Simulation summary

| compound | space group | theory | result |
|---|---|---|---|
| BaGa2Se2Te2 | Cccm | HISS | calculated band gap 2.17 eV |
| Ba2GaTaO6 | P4/mmm | SCAN+rVV10 | formation energy -3.07 eV per atom |